Simulation summary

- O impurity at the (20-21) symmetric tilt boundary with [1-210] tilt axis in hexagonal close-packed Ru, solute concentration at the boundary of 1 atom/0.72 nm²: DFT (PBEsol) (remark: the same calculation in r2SCAN missed its lab check) segregation energy from an interstitial site in bulk Ru (negative if bound) (most stable site) -1.30 eV